{"formula": "VTc2Sb (vanadium technetium antimonide)", "sg": "#225", "xc": "RPA on RPBE's orbitals, for r²SCAN+rVV10's lowest face", "surface energy by the RPA [J/m²]": 2.14}
{"formula": "LuNiIn2", "sg": "Cmcm", "case": "(130) surface, no spin", "xc": "r2SCAN meta-GGA", "work function [eV]": 3.90}
{"formula": "SrCuGe (strontium copper germanide)", "sg": "#194", "xc": "r2SCAN meta-GGA", "volume [Å³ per atom]": 23.4}
{"formula": "HgHfN2 (mercury hafnium nitride)", "sg": "#166", "xc": "r²SCAN+rVV10", "net magnetic moment [μB per atom]": 0.00}
{"formula": "W3TeSe5", "sg": "#189", "xc": "r²SCAN+rVV10", "bulk modulus [GPa]": 48}
{"formula": "Cu2S (copper sulfide)", "sg": "#63", "xc": "r2SCAN meta-GGA", "density [g/cm³]": 5.44, "energy above competing phases [meV/atom]": 20, "cohesive energy [eV/atom]": 3.78, "states at Fermi level [per eV per atom]": 0.03, "lab value": "Cu2S (chalcocite, P21/c): density = 5.6 g/cm³ (293 K); Cu2S (phase not stated): cohesive energy = 3.55 eV per atom (heats of formation)"}
{"formula": "SrHf2O5", "sg": "Amm2", "xc": "r2SCAN meta-GGA", "net magnetic moment [μB per atom]": 0.00}
{"formula": "Ni9Pd2B10", "sg": "C2/m", "xc": "DFT (PBEsol)", "volume [Å³ per atom]": 8.4}
{"formula": "intermetallic TaBe", "sg": "#63", "case": "(041) facet", "xc": "r2SCAN meta-GGA", "work function [eV]": 4.56}
{"formula": "PrFeGe2 (praseodymium iron germanide)", "sg": "#2", "xc": "r2SCAN meta-GGA", "formation energy [eV per atom]": -0.52}
{"formula": "TaZrSi2PS", "sg": "#11", "xc": "r2SCAN meta-GGA", "formation energy [eV per atom]": -0.76}
{"formula": "intermetallic Co2FeGa", "sg": "#225", "xc": "r2SCAN meta-GGA", "shear modulus [GPa]": 105, "Young's modulus [GPa]": 269}
{"formula": "Sm2O5C", "sg": "#15", "xc": "r2SCAN meta-GGA", "density [g/cm³]": 6.28, "energy above competing phases [meV/atom]": -75}
{"formula": "CdSc4HfAs6O24", "sg": "#5", "xc": "r2SCAN meta-GGA", "volume [Å³ per atom]": 10.6}
{"formula": "Rb2CdZn5O7 (rubidium cadmium zinc oxide)", "sg": "#31", "xc": "r²SCAN+rVV10", "bulk modulus [GPa]": 100}
{"formula": "MgCuLiSiS4", "sg": "#4", "xc": "r2SCAN meta-GGA", "density [g/cm³]": 2.70, "energy above competing phases [meV/atom]": 3, "cohesive energy [eV/atom]": 4.05}
{"formula": "Zr4Be2Al2C7 (zirconium beryllium aluminum carbide)", "sg": "#164", "case": "rich: C", "xc": "r2SCAN meta-GGA", "surface energy of the lowest termination of the easiest face at the C-rich limit [J/m²]": 0.48}
{"formula": "AlHf2TaN4 (aluminum hafnium tantalum nitride)", "sg": "#186", "xc": "r2SCAN meta-GGA", "formation energy [eV per atom]": -1.45}
{"formula": "Pt5AlSi (platinum aluminum silicide)", "sg": "#123", "case": "(113) facet", "xc": "r2SCAN meta-GGA", "surface energy [J/m²]": 1.88}
{"formula": "Ca3Sc4O9", "sg": "C2/m", "xc": "HSE06 hybrid DFT", "formation energy [eV per atom]": -3.44}
{"formula": "Pt6SrNa2CsB2", "sg": "#191", "xc": "r2SCAN meta-GGA", "remark": "with spin-orbit coupling", "energy above competing phases [meV/atom]": 58}
{"formula": "HgMoTe2", "sg": "P63/mmc", "xc": "r²SCAN+rVV10", "volume [Å³ per atom]": 26.9}
{"formula": "Ca3NiMnO6 (calcium nickel manganese oxide)", "sg": "#167", "xc": "r²SCAN+U", "remark": "the magnetic order is undecided", "net magnetic moment [μB per atom]": 0.09}
{"formula": "Sb", "sg": "#64", "case": "without spin polarization", "xc": "r²SCAN+rVV10", "density [g/cm³]": 6.34, "cohesive energy [eV/atom]": 2.76, "states at Fermi level [per eV per atom]": 0.087, "lab value": "Sb (R-3m): density = 6.62 g/cm³ (as-cast), cohesive energy = 63.2 kcal/mol (enthalpy of atomization)"}
{"formula": "Nb7Mo4ReO32 (niobium molybdenum rhenium oxide)", "sg": "#1", "case": "(010) facet", "xc": "r2SCAN meta-GGA", "surface energy [J/m²]": 0.50}
{"formula": "epsilon-Cu3Sb", "xc": "DFT (PBEsol)", "formation energy [eV per atom]": 0.07, "lab value": "Cu3Sb (phase not stated): formation enthalpy = -2.5 kcal/mol (298 K)"}
{"formula": "intermetallic ScMg5", "sg": "#164", "xc": "r2SCAN meta-GGA", "volume [Å³ per atom]": 22.7}
{"formula": "W2Te2SeS", "sg": "P21", "xc": "r²SCAN+rVV10", "density [g/cm³]": 8.75, "energy above competing phases [meV/atom]": 22, "cohesive energy [eV/atom]": 5.01, "states at Fermi level [per eV per atom]": 0.28}
{"formula": "CsSr3Cu11AuO16", "sg": "C2/m", "case": "(11-1) surface", "xc": "r2SCAN meta-GGA", "surface energy [J/m²]": 0.63}
{"formula": "GaAlSb2 (gallium aluminum antimonide)", "sg": "#122", "xc": "r²SCAN+rVV10", "formation energy [eV per atom]": -0.22}
{"formula": "Hg8Cd7PdO16 (mercury cadmium palladium oxide)", "sg": "#14", "case": "(010) facet", "xc": "r2SCAN meta-GGA", "surface energy [J/m²]": 0.76}
{"formula": "intermetallic LaAl2", "sg": "#191", "xc": "r2SCAN meta-GGA", "theoretical band gap [eV]": 0.00, "lab value": "LaAl2 (Fd-3m): band gap = 0 eV (a metal, no gap)"}